First-principles data

Within DFT (r2SCAN), Cu2CdSiTe2S2 (Fmm2) is found to have a pressure derivative of the band gap of 34.9 meV/GPa, a theoretical bandgap volume deformation potential αV of -2.18 eV, a theoretical direct-gap volume deformation potential aV of -1.42 eV and a bulk modulus −V(∂P/∂V) of 62.5 GPa.
Rb2CoPdCl6 (R-3m) was studied in r2SCAN+U, where its magnitude of CQ(Co) equals 84.7 MHz, its highest ν_NQR(Co) equals 18.2 MHz, its electric field gradient Vzz at Cl equals 17.6 ×10²¹ V/m², its chlorine electric field gradient (EFG) asymmetry parameter equals 0.04, its magnitude of CQ(Cl) equals 34.8 MHz and its highest ν_NQR(Cl) equals 17.4 MHz.
K2GeSe3 (P-1) was studied in r2SCAN+rVV10, where its electron m* at 7° relative to the c axis equals 0.68 m_e, its electron m* at 19° relative to [11−1] equals 1.7 m_e and its electron m* at 16° relative to [1−10] equals 3.5 m_e.
Within r2SCAN+rVV10, Rb2Se (Pnma) is found to have a density-of-states mass of conduction electrons of 0.29 m_e, a CB effective density of states at room temperature of 3.8e+18 cm^-3, an energy difference between the first and second conduction bands of 1.24 eV, a hole eff. mass of 3.1 m_e, a density of states effective mass of holes of 3.2 m_e and a 300 K effective density of valence-band states NV of 1.4e+20 cm^-3.
C11H9N5S (P-1) was studied in r2SCAN+rVV10, where its second-order elastic constant C24 equals -15.4 GPa, its second-order elastic constant C25 equals 0.7 GPa, its second-order elastic constant C26 equals -1.9 GPa, its second-order elastic constant C34 equals -28.8 GPa, its second-order elastic constant C35 equals 4.3 GPa and its second-order elastic constant C36 equals -4.2 GPa.
Within DFT (r2SCAN), HfZr2Ni4Sb4 (I-42m) is found to have a number of electrons in occupied 5s states per Sb atom of 1.5, a centroid of the occupied Sb 5s PDOS (E_VBM = 0) of -9.75 eV, a number of electrons in occupied 5p states per Sb atom of 3.7 and a centroid of the occupied Sb 5p PDOS (E_VBM = 0) of -3.07 eV.
Nb8W (I4/mmm) was studied in DFT (r2SCAN), where its spectral width of the indefinite-permittivity range equals 0.00 eV and its average interband contribution to Im(ε) in the 800–2500 nm range equals 18.
NdTb3S6 (P21/m) was studied in hybrid DFT (HSE06) (remark: 4f levels left out), where its theoretical min. direct gap equals 1.81 eV.